DD-r2SCAN run on wurtzite zinc oxide (P63mc), point defect Te_O, N↑ − N↓ equivalent to 0 μB at q = +4 and 1 μB at q = +3, higher-lying local minimum at q = +3 (remark: the same atoms are lower as another defect; a lower electronic state was found; one charge is never the lowest (negative U); an unsure charge correction; such values missed their lab check) finished: Eem for electron capture at q = +4 (vertical, if radiative) = 1.18 eV, vertical optical transition energy for hole ionization at q = +4 = 2.17 eV
harmonic transition-state theory on RPBE//rev-vdW-DF2 run on reaction HfH(NH2)CpCl2* → HfHCpCl2* + NH2* on Hf/N-terminated HfN(100) finished: log10 kf(200 °C) in s⁻¹ = 3.6, log10 kf(300 °C) in s⁻¹ = 5.1, log10 kf(400 °C) in s⁻¹ = 6.2, 300 °C reverse rate constant per site at unit coverages, log10(k/s⁻¹) = 8.8